Formula & Case & Method & Remark & Ru-Ru bond length (min) [Å] & Longest Ru-Ru bond distance [Å] & r(Ru_surf–C_ads) [Å] \\
\hline
bare (0001)-oriented ruthenium surface & surface Ru atom (bonded to 9 Ru, and to C of the adsorbate; level with the adsorbate-free surface's top heavy atom; one of 2 alike) beside reacted W(CO)6 (split into C5O5W (on Ru) and CO (on Ru)), at a coverage of 0.99/nm² & r2SCAN+rVV10 & other products may be lower & 2.57 & 2.80 & 2.22 \\